optB88-vdW gives the (001) facet of Ag2ClF2 (Fddd) (4.7 Å film) a work function φ of 6.98 eV.

LAK gives the (110) facet of ordered PbS0.5Se0.5 (I41/amd) (6.4 Å film) a work function φ of 4.37 eV.

r2SCAN meta-GGA gives the (11-20) facet of Ru5Pt (P-6m2) (5.4 Å film) a work function φ of 4.59 eV.

DFT-LDA predicts that a free-standing 2D crystal of TiSn2TaS8 has a work function φ of 6.04 eV.

DFT (PBEsol) predicts that the (11-20) facet of hexagonal niobium disilicide (6.4 Å film) has a work function φ of 4.26 eV. When NbSi2 (P6222) is measured, the work function is 4.34 eV.

DFT (PBEsol) predicts that the (111) facet of CuSn2 (Fm-3m) (11.1 Å film) has a work function φ of 4.18 eV.

r2SCAN+rVV10 predicts that the (001) surface of Sc5Co2 (C2/c) (9.5 Å film) has a work function φ of 3.42 eV.

HSE06 hybrid DFT predicts that the (010) facet of Pt5Ni (Cmmm) (17.4 Å film) (remark: doubtful) has a work function φ of 5.56 eV.

r2SCAN meta-GGA gives the (100) facet of LaFeCN (P4/nmm) (5.4 Å film) a work function φ of 2.83 eV.

r2SCAN meta-GGA predicts that the (110) facet of ordered Hf1.5Ti0.5Pd (P4mm) (9.1 Å film) has a work function φ of 3.91 eV.

DFT (PBEsol) gives the (110) facet of CrN (chromium nitride) (I4/m) (15.9 Å film) a work function φ of 4.84 eV.

r2SCAN+SOC predicts that the (110) facet of Mg3HfAu4 (P4/mmm) (11.4 Å film) has a work function φ of 4.09 eV.

r2SCAN+SOC gives the (100) facet of YZn2Ga2 (P4/nmm) (4.1 Å film) a work function φ of 4.02 eV.

r2SCAN meta-GGA gives a (110) slab of Y2PtIn (about 10 Å thick (on the ordered crystal's own axes), with Ga for the outermost In) a work function φ of 3.25 eV.

mTASK predicts that the (010) facet of ZrTa5C6 (Cmmm) (6.7 Å film) has a work function φ of 2.66 eV.

r2SCAN meta-GGA gives the (11-20) facet of HfTe (P-6m2) (11.1 Å film) a work function φ of 3.57 eV.

r2SCAN meta-GGA predicts that the (110) surface of NbRu2Fe (P4/mmm) (6.6 Å film) (remark: doubtful) has a work function φ of 4.66 eV.

HSE06 hybrid DFT gives the (001) facet of Au3CuIn (P21/c) (4.2 Å film) a work function φ of 4.70 eV.

r2SCAN+SOC gives the (10-10) facet of In3Sb2 (P-3m1) (8.5 Å film) (remark: doubtful) a work function φ of 4.39 eV.

BEEF-vdW predicts that the (10-11) facet of Fe2Co3 (R-3m) (4.2 Å film) (remark: not the ground state) has a work function φ of 4.67 eV.

SOGGA predicts that the (11-20) facet of Ir2PdNi (R-3m) (8.1 Å film) has a work function φ of 4.85 eV.

DFT-LDA gives the (100) surface of Ca2AlF8 (C2/m) (4.4 Å film) a work function φ of 6.89 eV.

HSEsol predicts that a (001) slab of TaNb11 (about 15 Å thick, with Cr for the outermost Nb) (remark: doubtful) has a work function φ of 3.92 eV.

r2SCAN meta-GGA gives the (110) surface of Ti2MoCu (Fm-3m) (6.5 Å film) a work function φ of 4.34 eV.

r2SCAN meta-GGA gives the (100) facet of Ca3Ir2B (C2/c) (9.0 Å film) a work function φ of 3.09 eV.

r2SCAN-L gives the (110) facet of Mg5Zn (P4/mmm) (11.2 Å film) a work function φ of 3.70 eV.

DFT (PBEsol) gives the (110) surface of half-Heusler ZrIrAs (F-43m) (12.9 Å film) a work function φ of 3.90 eV.

DFT-LDA gives a (0001) slab of Rh2Ni3 (about 10 Å thick ({111} on the underlying cubic axes), with Co for the outermost Ni) a work function φ of 5.30 eV.

r2SCAN meta-GGA gives the (100) facet of Fe2Pd8Sb (C2/m) (20.0 Å film) a work function φ of 4.36 eV.

HSE06 hybrid DFT gives the (101) facet of B11 TiAg (13.5 Å film) a work function φ of 4.09 eV.

DFT (PBEsol) predicts that the (001) facet of Pd2Au2AgCu2 (C2/m) (17.7 Å film) has a work function φ of 4.89 eV.

DFT (PBEsol) gives the (100) facet of ε-Ag3Sn (9.6 Å film) (remark: doubtful) a work function φ of 4.55 eV.